First-principles data

[HSE06 hybrid DFT] FeS₄Tl₂V [P4₂22, #93]: atomic volume = 26 Å3/atom
[r2SCAN+rVV10] ScAlSe3 [R3m]: formation energy = -1.5 eV/atom
[DFT (PBEsol)] Ba2EuBiO6 [R-3]: energy to promote an f electron to empty band states (Hubbard-I limit) = 6.3 eV
[r2SCAN meta-GGA] NiAs-type CuSn: formation energy = 0.0 eV/atom
[DFT (PBEsol)] KAcTe2 [P63/mmc]: formation energy = -1.4 eV/atom
[r2SCAN+rVV10] Ca₂CrO₆Os [P2₁/c, #14]: largest local moment = 2.21 μB, volume magnetization μ0M = 0.00 T, energy by which FM order is favored over the best competing order = -185 meV per magnetic atom
[r2SCAN+U+rVV10] As₂O₉V₃ [P4bm, #100]: density = 4.33 g/cm3, energy relative to competing phases = 29 meV per atom
[DFT (PBE)] Ni₈Y [I4/mmm, #139]: formation energy = 0.0 eV/atom